* C4H8N10O8 in P-1, at 3 GPa: PET-OMat-S+D3(BJ) (machine-learned potential) (remark: without LO-TO splitting) highest phonon wavenumber at q = 0 (without LO–TO splitting) 3375 cm-1
* CuPtCo2 in Pmmm: PET-OMat-S (machine-learned potential) (remark: without LO-TO splitting) highest phonon wavenumber at q = 0 (without LO–TO splitting) 245 cm-1
* Gd3O2F4 in I4/mmm: SevenNet-0 (machine-learned potential) (remark: without LO-TO splitting) highest phonon wavenumber at q = 0 (without LO–TO splitting) 421 cm-1
* Ge3Hg3Se5Te in C2/m: MACE-MPA-0 (machine-learned potential) (remark: without LO-TO splitting) highest phonon wavenumber at q = 0 (without LO–TO splitting) 135 cm-1